Computed values

Formula; Symmetry; Case; Functional; Remark; E_surf [J/m²]
AlVC2; P63mc; (10-10) surface, 11.4 Å film; PET-OMat-S (machine-learned potential); -; 1.71
(112̄0) Hg1 Mg2 Te4 Zn1 surface; R3m; 6.9 Å thick film; RPBE; doubtful: it includes the strain energy of another functional's geometry; 0.22
(010) Hf1 Si2 Zr1 surface; P2₁/m; 7.6 Å thick film; PW91; doubtful: it includes the strain energy of another functional's geometry; 1.85
(010) Ti1 W1 surface; Cmmm; 11.3 Å thick film; EAM (force field); -; 1.93